Computed values

Li4In2Al2Se3S5 (P1), +1% biaxial strain in the (100) plane
functional: DFT-r2SCAN
mean electron effective mass: 0.36 electron masses

CaZnGe$_{2}$O$_{6}$ (R$\bar{3}$)
functional: mBJ
mean electron effective mass: 0.52 electron masses

LaCsSe$_{2}$ (R$\bar{3}$m)
functional: SCAN+rVV10
mean electron effective mass: 0.55 electron masses

Na$_{2}$InBiBr$_{6}$ (R3)
functional: DFT-r2SCAN
remark: doubtful
mean electron effective mass: 1.07 electron masses

SbNSe (P2$_{1}$/c)
functional: r2SCAN+D3(BJ)
mean electron effective mass: 0.73 electron masses

ScInAlN$_{3}$ (P3m1), +2.4% strain along the [0001] axis, no transverse cell relaxation
functional: DFT-PBEsol
mean electron effective mass: 0.24 electron masses

Se$_{3}$Te$_{2}$ (Cc)
functional: r2SCAN+D3(BJ)
mean electron effective mass: 0.39 electron masses

xenon (Fm$\bar{3}$m)
functional: HSE06+D3
mean electron effective mass: 0.45 electron masses

cubic calcium metasilicate perovskite (Pm$\bar{3}$m), ε_[001] = -4.5%, uniaxial
functional: TASK
mean electron effective mass: 0.66 electron masses

Hg$_{2}$Mg$_{4}$S$_{3}$Se$_{3}$ (P3m1)
functional: TASK
mean electron effective mass: 0.24 electron masses

B7N4P3 (I-4m2), +3% uniaxial strain along [100], other dimensions held
functional: DFT-PBEsol
mean electron effective mass: 0.32 electron masses

C18H8N4O2 (C2/m), -2% uniaxial strain along [100]
functional: HSE06+D3(BJ)
remark: doubtful
mean electron effective mass: 2.35 electron masses

MoSe2 (P-6m2), at 2 GPa
functional: GFN1-xTB (tight binding)
remark: doubtful: it relaxed to a cell whose proportions differ from the given one's by over 8%
mean electron effective mass: 0.97 electron masses
observed: MoSe2 (P63/mmc): electron mass 0.8 m_e (monolayer)

orthorhombic perovskite bismuth indate (Pna2$_{1}$), ε_[010] = +0.8%, uniaxial
functional: DFT-r2SCAN
mean electron effective mass: 0.91 electron masses

magnesium sulfide (Cmcm)
functional: mBJ
mean electron effective mass: 0.58 electron masses

C$_{12}$O$_{12}$Ru$_{4}$S$_{4}$ (I$\bar{4}$3m), under an applied pressure of 4.5 GPa
functional: rVV10
mean electron effective mass: 2.48 electron masses

Ba$_{2}$TlNbO$_{6}$ (R$\bar{3}$)
functional: DFT (LDA)
mean electron effective mass: 0.35 electron masses

C$_{6}$H$_{12}$ (P2$_{1}$/c)
functional: r2SCAN+D3(BJ)
mean electron effective mass: 1.98 electron masses

alpha-N (Pa-3), at 1.5 GPa
functional: rev-vdW-DF2
remark: doubtful: the pseudopotential, basis or grid may have caused an error
mean electron effective mass: 1.44 electron masses

BeTiIrAl (F$\bar{4}$3m)
functional: DFT-r2SCAN
mean electron effective mass: 2.52 electron masses

cassiterite (tin dioxide), -3% (100) biaxial strain
functional: AM05
mean electron effective mass: 0.22 electron masses
observed: unstrained SnO2 (P42/mnm): electron mass 0.3 m_e (density-of-states)

Ca$_{2}$ZnS$_{3}$ (P$\bar{3}$m1)
functional: DFT-HSE06
mean electron effective mass: 0.45 electron masses

Cs$_{2}$GeTe$_{2}$ (Ibam)
functional: DFT-r2SCAN
remark: doubtful
mean electron effective mass: 1.14 electron masses

C$_{20}$H$_{16}$Br$_{2}$ (P$\bar{1}$), under an applied pressure of 6 GPa
functional: r2SCAN+D4
remark: doubtful: the cell isn't fully relaxed
mean electron effective mass: 1.10 electron masses